DFT (PBEsol) gives adsorbed atomic B on the (111) surface of Cu (Fm-3m) (unreconstructed, with the A step (close-packed, with a square microfacet), on the vicinal (557) surface with terraces 12.4 Å wide, one B per 7.6 Å of step, with B at the step, in an hcp hollow, bonded to 1 Cu of the terrace and 2 Cu of the step's edge) a height relative to the unrelaxed step edge of 1.02 Å, a signed horizontal distance from the ideal, unrelaxed step edge (downhill positive) of -0.81 Å and a d_min(B-Cu) of 1.89 Å.